When a Rb-for-Ba substitution (Rb_Ba) (12-fold site) in IrSr6Ba8 (R-3, No. 148) (1 out of 16) is calculated with HSE06, the ΔE_sub is 0.3 eV.
We ran r2SCAN+D3(BJ) on I substituting for Se in MgCu2SnSe4 (P-42m) (1 in 16) (remark: doubtful: it includes the strain energy of another functional's geometry) and found that its ΔE_sub is 0.6 eV.
When a S-for-As substitution (S_As) in ZnKAs (P-6m2, No. 187) (1 out of 12) is calculated with PET-OMat-S (machine-learned potential), the ΔE_sub is -0.6 eV.
When an Al-for-Ge substitution (Al_Ge) in SnIr2LaGe (P4/nmm, No. 129) (1 out of 8) is calculated with PET-OMat-S (machine-learned potential), the ΔE_sub is -0.1 eV.